Simulation summary

HSE06 on r²SCAN geometries gives an O atom (bonded to 2 Ga and 1 Zn at 1.82 to 2.01 Å) in low-density a-InGaZnO4 model with ρ = 5.24 g·cm⁻³ (quenched structure 6, no defects) (remark: such values missed their lab check; a learned potential made the glass) a ¹⁷O quadrupole coupling constant (C_Q) of 4.43 MHz.

r²SCAN+rVV10 gives a C atom (bonded to H and 2 C; C-C 1.35 to 1.46 Å; the lower in binding energy of 2 such) of gaseous 1-methylcyclopentadiene (MeCpH) (gas phase, single molecule) a bond length d(C-H) of 1.08 angstrom.

binary-encounter-Bethe (BEB) theory on Hartree-Fock orbitals with an ωB97M-V threshold gives gaseous V(OH)2 (name: dihydroxovanadium) (remark: not checked against measurements; Hartree-Fock's electronic state may differ from DFT's) a total electron-impact ionization cross section Q_ion(8 eV) of 0.0133 Å², a total electron-impact ionization cross section Q_ion(10 eV) of 0.136 Å², a total electron-impact ionization cross section Q_ion(12 eV) of 0.253 Å², a total electron-impact ionization cross section Q_ion(15 eV) of 0.934 Å², a total electron-impact ionization cross section Q_ion(20 eV) of 2.34 Å² and a total electron-impact ionization cross section Q_ion(30 eV) of 4.44 Å².

transition-state theory on rev-vdW-DF2//r²SCAN+rVV10 predicts that the reaction Si2H6(g) → Si2H5* + H* (dissociative adsorption; Si2H5 goes to the Ge atom and H to the Si atom) at the two atoms of one dimer (bare Ge and bare Si) on clean Ge(001)-(2×1) (2.56 nm² slab cell) (remark: r2SCAN+rVV10 missed its lab check on barriers) has a lg(r/s⁻¹) per free surface site, gas → TS, 1 Torr, 300 °C of 1.8, a lg(r/s⁻¹) per free surface site, gas → TS, 1 Torr, 400 °C of 1.8, a lg(r/s⁻¹) per free surface site, gas → TS, 1 Torr, 500 °C of 1.8, a lg(k/s⁻¹), adsorbed state → TS, at 300 °C of 8.7, a lg(k/s⁻¹), adsorbed state → TS, at 400 °C of 9.2 and a lg(k/s⁻¹), adsorbed state → TS, at 500 °C of 9.6.

scalar-relativistic r²SCAN gives an isolated pair of neutral Co and Cs atoms (lowest electronic state found, classical scattering by the repulsive part of the potential, by centre-of-mass energy) (remark: not checked against measurements) a diffusion cross-section Q⁽¹⁾ at E = 100 eV of 4.23 Å², a diffusion cross-section Q⁽¹⁾ at E = 300 eV of 2.74 Å², a diffusion cross-section Q⁽¹⁾ at E = 1000 eV of 1.54 Å² and a diffusion cross-section Q⁽¹⁾ at E = 3000 eV of 0.814 Å².

ωB97M-V//PBE0-D3(BJ) gives the gas-phase reaction Rh(hfac)(C2H4)2 → Rh(hfac)(C2H4) + C2H4 (hfac: hexafluoroacetylacetonato) (remark: not checked against measurements) a reaction enthalpy for bond cleavage at 298 K of 167.5 kJ/mol, a ΔrG (298 K, 1 bar) of 114 kJ/mol, a ΔrG (500 K, 1 bar) of 77 kJ/mol and a ΔrG (700 K, 1 bar) of 41 kJ/mol.

r²SCAN+rVV10 gives zinc-blende Al0.67Sc0.33N doped with 18.8% Ca on the cation sublattice and compensated by 6.25% vacancies on the N sublattice (stress-free, Al23Sc16Ca9N45 SQS supercell, one configuration) a volume per cation site of 25.60 Å³.

LAK on r²SCAN geometries predicts that interstitial H (charge 0; with one electron trapped on metals) in Ga2O3 in the amorphous state (remark: not checked against measurements; a learned potential made the glass; such forms are almost never the stable ones; some sites may ionize in a larger cell) has a standard deviation σ of the entire electron paramagnetic resonance spectrum due to indium, gallium and hydrogen hyperfine splittings, mean of 4 sites of 113.7 mT, a narrowest overall EPR linewidth (standard deviation) from In, Ga and H hyperfine interactions across 4 sites of 99.0 mT, a standard deviation σ of the entire electron paramagnetic resonance spectrum due to indium, gallium and hydrogen hyperfine splittings, largest of 4 sites of 134.7 mT and a 1σ variation in the total rms hyperfine broadening of the ESR spectrum by In, Ga and H nuclei over 4 sites of 15.7 mT.

scalar-relativistic Hartree-Fock gives an isolated system of one neutral sodium atom and one neutral manganese atom (lowest-energy electronic solution found, head-on encounter, energy as ECM) (remark: not checked against measurements) a r_min at 1 eV of 2.428 angstrom, a r_min at 3 eV of 1.992 angstrom, a r_min at 10 eV of 1.495 angstrom, a r_min at 30 eV of 1.177 angstrom, a r_min at 100 eV of 0.878 angstrom and a r_min at 300 eV of 0.615 angstrom.

ωB97X-D3(BJ) predicts that gaseous GeCl3(Me-amd)⁻ (doublet, anion of: trichloro(N,N'-dimethylacetamidinato)germane) has a Hirshfeld charge on Ge of 0.29 e, a minimum Hirshfeld charge on a single Cl atom of -0.38 e, a highest net charge on an individual chlorine atom from Hirshfeld population analysis of -0.32 e, a Hirshfeld charge on the N,N'-dimethylacetamidinato ligand of -0.22 e, an unpaired spin population on germanium from Hirshfeld analysis of 0.45 and a lowest spin population on an individual chlorine atom from Hirshfeld analysis of 0.10.

ωB97M-V//ωB97X-D3(BJ) gives the gas-phase dissociative ionization e⁻ + FeCp(NH2) → FeCp⁺ + NH2 + 2 e⁻ (remark: not checked against measurements) a thermodynamic threshold energy at 0 K of 10.27 eV.

r²SCAN-D4//ωB97X-D3(BJ) predicts that the gas-phase dissociative electron attachment e⁻ + Hf(NMe2)3(OiPr) → Hf(NMe2)2(OiPr)⁻ + NMe2 (remark: not checked against measurements) has a thermodynamic threshold energy at 0 K of 3.74 eV.